Computed values

Calculations on SrBiCr2O6 (P1, No. 1) with r²SCAN+U yield a density of states effective mass for electrons of 6.7 m_0, an effective conduction band density of states (300 K) of 4.3e+20 per cm³, an energy separation to the next conduction band of the same spin of 1.75 eV, a valence-band hole effective mass of 3.4 m_0, a mh* (DOS) of 5.0 m_0 and an effective density of states in the valence band at 300 K of 2.8e+20 per cm³.
Calculations on C13H14N2O3S (P-1, No. 2) with r²SCAN+rVV10 yield a density of states effective mass for electrons of 4.1 m_0, an effective conduction band density of states (300 K) of 2.1e+20 per cm³, an energy difference between the first and second conduction bands of 0.26 eV, a valence-band hole effective mass of 5.4 m_0, a mh* (DOS) of 7.5 m_0 and an effective density of states in the valence band at 300 K of 5.2e+20 per cm³.
Calculations on SrGe2VO7 (C2, No. 5) with r²SCAN+U yield a density of states effective mass for electrons of 5.1 m_0, an effective conduction band density of states (300 K) of 2.8e+20 per cm³, an energy separation to the next conduction band of the same spin of 0.00 eV, an energy separation to the opposite-spin conduction band minimum of 0.83 eV, a valence-band hole effective mass of 16 m_0 and a mh* (DOS) of 18 m_0.
With r²SCAN, we obtain for Li5AsS4Br2 (Amm2, No. 38) a density of states effective mass for electrons of 1.7 m_0, an effective conduction band density of states (300 K) of 5.3e+19 per cm³, an energy difference between the first and second conduction bands of 1.86 eV, a valence-band hole effective mass of 1.9 m_0, a mh* (DOS) of 2.9 m_0 and an effective density of states in the valence band at 300 K of 1.2e+20 per cm³.
With r²SCAN+rVV10, we obtain for Fr2PdH4 (P42/mnm) a density of states effective mass for electrons of 2.1 m_0, an effective conduction band density of states (300 K) of 7.4e+19 per cm³, an energy difference between the first and second conduction bands of 0.16 eV, a valence-band hole effective mass of 8.4 m_0, a mh* (DOS) of 11 m_0 and an effective density of states in the valence band at 300 K of 9.3e+20 per cm³.
With r²SCAN, we obtain for LaY3Sc4O12 (Pm) a density of states effective mass for electrons of 3.2 m_0, an effective conduction band density of states (300 K) of 1.5e+20 per cm³, an energy difference between the first and second conduction bands of 0.16 eV, a valence-band hole effective mass of 2.1 m_0, a mh* (DOS) of 2.4 m_0 and an effective density of states in the valence band at 300 K of 9.5e+19 per cm³.
With r²SCAN+rVV10, we obtain for C11H14N2O6S (P21) a density of states effective mass for electrons of 2.8 m_0, an effective conduction band density of states (300 K) of 1.1e+20 per cm³, an energy difference between the first and second conduction bands of 0.21 eV, a valence-band hole effective mass of 12 m_0, a mh* (DOS) of 14 m_0 and an effective density of states in the valence band at 300 K of 1.3e+21 per cm³.
With r²SCAN+U, we obtain for Sr12Co10O27 (P1, No. 1) a density of states effective mass for electrons of 17 m_0, an effective conduction band density of states (300 K) of 1.8e+21 per cm³, an energy separation to the next conduction band of the same spin of 0.15 eV, an energy separation to the opposite-spin conduction band minimum of 0.01 eV, a valence-band hole effective mass of 27 m_0 and a mh* (DOS) of 13 m_0.
With r²SCAN, we obtain for K2Zr(PO4)2 (P-3, No. 147) a density of states effective mass for electrons of 16 m_0, an effective conduction band density of states (300 K) of 1.5e+21 per cm³, an energy difference between the first and second conduction bands of 0.01 eV, a valence-band hole effective mass of 11 m_0, a mh* (DOS) of 20 m_0 and an effective density of states in the valence band at 300 K of 2.3e+21 per cm³.
Calculations on Na3PaF7 (Cm) with r²SCAN yield a density of states effective mass for electrons of 35 m_0, an effective conduction band density of states (300 K) of 5.1e+21 per cm³, an energy separation to the next conduction band of the same spin of 0.00 eV, an energy separation to the opposite-spin conduction band minimum of 0.13 eV, a mh* (DOS) of 24 m_0 and an effective density of states in the valence band at 300 K of 3e+21 per cm³.
Calculations on C11H10AgN3O3 (P2/c, No. 13) with r²SCAN+rVV10 yield a density of states effective mass for electrons of 4.6 m_0, an effective conduction band density of states (300 K) of 2.5e+20 per cm³, an energy difference between the first and second conduction bands of 0.00 eV, a valence-band hole effective mass of 11 m_0, a mh* (DOS) of 9.8 m_0 and an effective density of states in the valence band at 300 K of 7.7e+20 per cm³.
With r²SCAN+U, we obtain for A-site-ordered perovskite NdCu3Fe4O12 a density of states effective mass for electrons of 27 m_0, an effective conduction band density of states (300 K) of 3.6e+21 per cm³, an energy separation to the next conduction band of the same spin of 0.00 eV, a valence-band hole effective mass of 2.3 m_0, a mh* (DOS) of 6.0 m_0 and an effective density of states in the valence band at 300 K of 3.7e+20 per cm³.
Calculations on Fe2(HPO3)F2 (Pnma, No. 62) with r²SCAN+U yield a density of states effective mass for electrons of 21 m_0, an effective conduction band density of states (300 K) of 2.5e+21 per cm³, an energy separation to the next conduction band of the same spin of 0.00 eV, a valence-band hole effective mass of 18 m_0, a mh* (DOS) of 15 m_0 and an effective density of states in the valence band at 300 K of 1.4e+21 per cm³.
With r²SCAN+rVV10, we obtain for C6H12CaO14P2 (P-1, No. 2) a density of states effective mass for electrons of 4.5 m_0, an effective conduction band density of states (300 K) of 2.4e+20 per cm³, an energy difference between the first and second conduction bands of 0.37 eV, a valence-band hole effective mass of 27 m_0, a mh* (DOS) of 20 m_0 and an effective density of states in the valence band at 300 K of 2.2e+21 per cm³.
With r²SCAN+rVV10, we obtain for C15H12Cl2N2O3 (Cc) a density of states effective mass for electrons of 3.7 m_0, an effective conduction band density of states (300 K) of 1.8e+20 per cm³, an energy difference between the first and second conduction bands of 0.00 eV, a valence-band hole effective mass of 17 m_0, a mh* (DOS) of 15 m_0 and an effective density of states in the valence band at 300 K of 1.4e+21 per cm³.
With r²SCAN+rVV10, we obtain for Ba3AgUS6 (R-3c) a density of states effective mass for electrons of 3.1 m_0, an effective conduction band density of states (300 K) of 1.4e+20 per cm³, an energy separation to the next conduction band of the same spin of 0.04 eV, a mh* (DOS) of 21 m_0, an effective density of states in the valence band at 300 K of 2.4e+21 per cm³ and a valence-band separation Ev1 − Ev2 within the VBM spin channel of 0.00 eV.
With r²SCAN, we obtain for NH4YbCl3 (R3, No. 146) a density of states effective mass for electrons of 0.46 m_0, an effective conduction band density of states (300 K) of 7.7e+18 per cm³, an energy difference between the first and second conduction bands of 1.09 eV, a mh* (DOS) of 47 m_0, an effective density of states in the valence band at 300 K of 8e+21 per cm³ and an energy offset between the first and second valence bands of 0.00 eV.
With r²SCAN+rVV10, we obtain for Rb2K2OI2 (I4/mmm, No. 139) a density of states effective mass for electrons of 0.35 m_0, an effective conduction band density of states (300 K) of 5.3e+18 per cm³, an energy difference between the first and second conduction bands of 0.79 eV, a valence-band hole effective mass of 2.2 m_0, a mh* (DOS) of 6.7 m_0 and an effective density of states in the valence band at 300 K of 4.3e+20 per cm³.
Calculations on C9H24CoNP2S (P-1) with r²SCAN+rVV10 yield a density of states effective mass for electrons of 2.9 m_0, an effective conduction band density of states (300 K) of 1.2e+20 per cm³, an energy difference between the first and second conduction bands of 0.07 eV, a mh* (DOS) of 16 m_0, an effective density of states in the valence band at 300 K of 1.6e+21 per cm³ and an energy offset between the first and second valence bands of 0.11 eV.
Calculations on CsErSe2 (R-3m, No. 166) with r²SCAN+rVV10 yield a density of states effective mass for electrons of 1.1 m_0, an effective conduction band density of states (300 K) of 3e+19 per cm³, an energy difference between the first and second conduction bands of 1.88 eV, a valence-band hole effective mass of 0.71 m_0, a mh* (DOS) of 1.5 m_0 and an effective density of states in the valence band at 300 K of 4.5e+19 per cm³.
Calculations on Ag2CuMgCl6 (P1, No. 1) with r²SCAN yield a density of states effective mass for electrons of 14 m_0, an effective conduction band density of states (300 K) of 1.3e+21 per cm³, an energy separation to the next conduction band of the same spin of 2.85 eV, a valence-band hole effective mass of 9.6 m_0, a mh* (DOS) of 11 m_0 and an effective density of states in the valence band at 300 K of 9.7e+20 per cm³.
With r²SCAN+U+rVV10, we obtain for NaLi2MnBr6 (P1) a density of states effective mass for electrons of 2.9 m_0, an effective conduction band density of states (300 K) of 1.2e+20 per cm³, an energy separation to the opposite-spin conduction band minimum of 2.99 eV, a valence-band hole effective mass of 5.0 m_0, a mh* (DOS) of 5.1 m_0 and an effective density of states in the valence band at 300 K of 2.9e+20 per cm³.
Calculations on Na2YGaCl6 (R3, No. 146) with r²SCAN+rVV10 yield a density of states effective mass for electrons of 8.1 m_0, an effective conduction band density of states (300 K) of 5.8e+20 per cm³, an energy difference between the first and second conduction bands of 0.04 eV, a valence-band hole effective mass of 3.7 m_0, a mh* (DOS) of 3.7 m_0 and an effective density of states in the valence band at 300 K of 1.8e+20 per cm³.
With r²SCAN+rVV10, we obtain for AgInGeSe4 (I-4, No. 82) a density of states effective mass for electrons of 0.15 m_0, an effective conduction band density of states (300 K) of 1.5e+18 per cm³, an energy difference between the first and second conduction bands of 1.31 eV, a valence-band hole effective mass of 0.98 m_0, a mh* (DOS) of 3.4 m_0 and an effective density of states in the valence band at 300 K of 1.6e+20 per cm³.
With r²SCAN+U, we obtain for K4CoMo4O15 (P-1, No. 2) a density of states effective mass for electrons of 11 m_0, an effective conduction band density of states (300 K) of 9e+20 per cm³, an energy separation to the next conduction band of the same spin of 0.08 eV, a mh* (DOS) of 14 m_0, an effective density of states in the valence band at 300 K of 1.3e+21 per cm³ and a valence-band separation Ev1 − Ev2 within the VBM spin channel of 0.04 eV.
With r²SCAN, we obtain for Rb2LiBrF6 (Pmmn, No. 59) a density of states effective mass for electrons of 3.4 m_0, an effective conduction band density of states (300 K) of 1.6e+20 per cm³, an energy difference between the first and second conduction bands of 0.00 eV, a valence-band hole effective mass of 15 m_0, a mh* (DOS) of 14 m_0 and an effective density of states in the valence band at 300 K of 1.3e+21 per cm³.
With r²SCAN, we obtain for Rb2CdO2 (Pbcn, No. 60) a density of states effective mass for electrons of 0.39 m_0, an effective conduction band density of states (300 K) of 6e+18 per cm³, an energy difference between the first and second conduction bands of 1.21 eV, a valence-band hole effective mass of 7.9 m_0, a mh* (DOS) of 12 m_0 and an effective density of states in the valence band at 300 K of 1e+21 per cm³.
With r²SCAN+rVV10, we obtain for Na3Tl3HgCl8 (R-3m, No. 166) a density of states effective mass for electrons of 1.1 m_0, an effective conduction band density of states (300 K) of 3e+19 per cm³, an energy difference between the first and second conduction bands of 0.46 eV, a valence-band hole effective mass of 1.1 m_0, a mh* (DOS) of 1.7 m_0 and an effective density of states in the valence band at 300 K of 5.6e+19 per cm³.
Calculations on C5H5NO3S (P21/c, No. 14) with r²SCAN+rVV10 yield a density of states effective mass for electrons of 4.4 m_0, an effective conduction band density of states (300 K) of 2.3e+20 per cm³, an energy difference between the first and second conduction bands of 0.00 eV, a valence-band hole effective mass of 12 m_0, a mh* (DOS) of 17 m_0 and an effective density of states in the valence band at 300 K of 1.7e+21 per cm³.
With r²SCAN+rVV10, we obtain for CeBr4 (P2/c) a density of states effective mass for electrons of 43 m_0, an effective conduction band density of states (300 K) of 7.1e+21 per cm³, an energy difference between the first and second conduction bands of 0.00 eV, a valence-band hole effective mass of 2.5 m_0, a mh* (DOS) of 5.7 m_0 and an effective density of states in the valence band at 300 K of 3.4e+20 per cm³.
Calculations on LaTaO4 (lanthanum tantalate) (P21/c, No. 14) with r²SCAN yield a density of states effective mass for electrons of 1.8 m_0, an effective conduction band density of states (300 K) of 6.2e+19 per cm³, an energy difference between the first and second conduction bands of 0.93 eV, a valence-band hole effective mass of 2.8 m_0, a mh* (DOS) of 4.3 m_0 and an effective density of states in the valence band at 300 K of 2.2e+20 per cm³.
Calculations on K3Y3USe8 (R-3m, No. 166) with r²SCAN+rVV10 yield a density of states effective mass for electrons of 7.8 m_0, an effective conduction band density of states (300 K) of 5.5e+20 per cm³, an energy separation to the next conduction band of the same spin of 0.06 eV, a valence-band hole effective mass of 13 m_0, a mh* (DOS) of 9.4 m_0 and an effective density of states in the valence band at 300 K of 7.2e+20 per cm³.